First-principles data

gaseous SiCl(SH), name: chloro(sulfanyl)silicon by ωB97M-V//ωB97X-D3(BJ) => Si 3s share of the orbital emptied by vertical ionization 30 %, Si 3p share of the orbital emptied by vertical ionization 27 %, S 3p share of the orbital emptied by vertical ionization 24 %, Cl 3p share of the orbital emptied by vertical ionization 16 %, root-mean-square radius of the orbital emptied by vertical ionization 1.9 Å
gaseous SiCl(OH)2, name: chlorodihydroxosilicon by ωB97M-V//ωB97X-D3(BJ) => Si 3s share of the orbital emptied by vertical ionization 30 %, Si 3p share of the orbital emptied by vertical ionization 29 %, O 2p share of the orbital emptied by vertical ionization 20 %, Cl 3p share of the orbital emptied by vertical ionization 14 %, share of the orbital emptied by vertical ionization that lies outside the free atoms' occupied shells 6 %, root-mean-square radius of the orbital emptied by vertical ionization 1.7 Å
gaseous SiCl(OH), name: chloro(hydroxo)silicon by ωB97M-V//ωB97X-D3(BJ) => Si 3s share of the orbital emptied by vertical ionization 40 %, Si 3p share of the orbital emptied by vertical ionization 26 %, Cl 3p share of the orbital emptied by vertical ionization 24 %, root-mean-square radius of the orbital emptied by vertical ionization 1.7 Å